DFT results

Cu$_4$YCaSi$_4$(103) (P4/mmm), top layer 2 Cu, then 2 Si by DFT (r2SCAN) → mean in-plane tensile surface stress -0.5 N/m
AlZr$_5$Sb$_3$(0001) (P6$_3$/mcm), top layer half a plane of Zr$_2$Al, then Zr$_3$Sb$_3$ by DFT (r2SCAN) → mean in-plane tensile surface stress 2.1 N/m
MgCu4Sn-type Ni$_4$MgY(311), top layer half a plane of Ni, then Y by DFT (r2SCAN) → work function φ 3.57 eV
Cd$_2$MgSe$_2$S (Cmc2$_1$), chromium substituting for magnesium by r2SCAN+rVV10 with HSE06 band edges → zero-phonon energy for electron capture at a centre of charge +1 1.26 eV, relaxation energy E$_{rel}$ (electron capture, initial charge +1) 0.35 eV, average phonon energy for electron capture in charge state +1 27 meV, lower-bound estimate of the Huang–Rhys parameter S for electron trapping in charge state +1 12.8, classical barrier for nonradiative electron capture in the +1 charge state 0.61 eV, E$_{em}$ (radiative e⁻ capture, initial charge +1) 0.92 eV